## Si(100)(2×1)-H, one H atop each dimer atom, etch step (*Ge)2(*SiH)SiH + H2O2(g) → (*Ge)(*SiH)SiH(OH) + *Ge(OH) (H2O2 breaking the Si-Ge back bond; Ge in place of two of the site's Si neighbours), A = 1.18 nm² per surface cell
transition-state theory on HSE06-D3(BJ)//r²SCAN+rVV10 results
remark: r2SCAN+rVV10 missed its lab check on barriers; a lower path may exist; a structure isn't fully relaxed
log10 of the reaction rate per free site (s⁻¹) from the gas at 1 Torr and 25 °C: -16.4
log10 of the reaction rate per free site (s⁻¹) from the gas at 1 Torr and 250 °C: -8.3
log10 of the reaction rate per free site (s⁻¹) from the gas at 1 Torr and 600 °C: -3.8
log10(k/s⁻¹) from the adsorbed state at 25 °C: -10.0
log10(k/s⁻¹) from the adsorbed state at 250 °C: -0.5
log10(k/s⁻¹) from the adsorbed state at 600 °C: 4.7

## (001)-(2×1) surface of Si0.5Ge0.5 strained to silicon (−2.0%), hydrogen-terminated away from the reaction site, reaction Ge2H6(g) → GeH3* + GeH3* (dissociative adsorption) at the two atoms of one dimer (bare Ge and bare Ge), lateral cell area of 2.36 nm²
transition-state theory on rev-vdW-DF2//r²SCAN+rVV10 results
remark: r2SCAN+rVV10 missed its lab check on barriers; one random arrangement of the alloy
log10 of the reaction rate per free site in s⁻¹ from the gas at 1 Torr and 400 °C: -2.7
log10 of the reaction rate per free site in s⁻¹ from the gas at 1 Torr and 600 °C: -1.7
log10 of the reaction rate per free site in s⁻¹ from the gas at 1 Torr and 800 °C: -1.0
log10 of the reaction rate per free site in s⁻¹ from the gas at 1 Torr and 1000 °C: -0.6
log10(k/s⁻¹) from the adsorbed state at 400 °C: 5.3
log10(k/s⁻¹) from the adsorbed state at 600 °C: 6.9

## (0001) face of alpha-quartz SiO2 bearing 9.7 geminal silanols per square nanometer, etch step (*O)SiF3 + H2S(g) → *OH + SiF3(SH)(g) (H2S breaking the last Si-O back bond; once the site has reacted with 1 HF), 1.44 nm² slab model
transition-state theory on r²SCAN+rVV10 results
remark: this method missed its lab check on barriers
log10 of the reaction rate per free site in s⁻¹ from the gas phase at 1 Torr and 25 °C: -22.8
log10 of the reaction rate per free site in s⁻¹ from the gas phase at 1 Torr and 250 °C: -12.7
log10 of the reaction rate per free site in s⁻¹ from the gas phase at 1 Torr and 600 °C: -7.1
log10(k/s⁻¹) for barrier crossing from the adsorbed state at 25 °C: -19.4
log10(k/s⁻¹) for barrier crossing from the adsorbed state at 250 °C: -6.5
log10(k/s⁻¹) for barrier crossing from the adsorbed state at 600 °C: 0.3

## (2×1) phase of H-covered Ge(001), reaction GaCl3(g) + H* → GaCl2* + HCl(g) (exchange with a surface group; the two bonds swap partners) at a surface Ge atom, lateral cell area of 2.56 nm²
transition-state theory on rev-vdW-DF2//r²SCAN+rVV10 results
remark: not checked against measurements; a lower path may exist
log10 of the reaction rate per free site in s⁻¹ from the gas at 1 Torr and 300 °C: -0.8
log10 of the reaction rate per free site in s⁻¹ from the gas at 1 Torr and 400 °C: -0.3
log10 of the reaction rate per free site in s⁻¹ from the gas at 1 Torr and 500 °C: 0.0
log10(k/s⁻¹) from the adsorbed state at 300 °C: 4.6
log10(k/s⁻¹) from the adsorbed state at 400 °C: 5.9
log10(k/s⁻¹) from the adsorbed state at 500 °C: 6.8